First-principles data

* Al, (0001)-oriented slab, approximately 12 Å thick, with Co on the outermost Al sites: revPBE (remark: doubtful) vacuum work function 4.1 eV
* Ba2CaOPb (space group P4/mmm, No. 123): PBE+D3(BJ) ΔH_f -1.4 eV per atom
* Hf3N6TiZr2(100) slab (space group C2/m, No. 12), film thickness 14.2 Å: GGA-PBEsol density of states within about 0.2 eV of the Fermi energy 0.448 states/eV per atom
* NbS4Ti (space group P-6m2, No. 187), neutral titanium monovacancy, 24-atom host supercell: r2SCAN+D3(BJ) (remark: doubtful: the cells may differ in a second way, such as a distortion that only some of them made, so their differences needn't come from the stated change) density of states within about 0.4 eV of the Fermi energy 0.540 states/eV per atom